First-principles data

- amorphous InGaZnO4 of low density (4.75 g/cm³), In atom (bonded to 5 O; 3.53 Å from the defect) at interstitial H (charge +1; as a hydroxyl; nearest metals In at 2.6 Å, In at 2.6 Å, Ga at 2.8 Å, Zn at 3.4 Å and In at 3.5 Å): r2SCAN (remark: such values missed their lab check, which had only other elements; a learned potential made the glass) ¹¹⁵In nuclear quadrupole coupling constant (C_Q) -316 MHz, quadrupolar asymmetry 0.85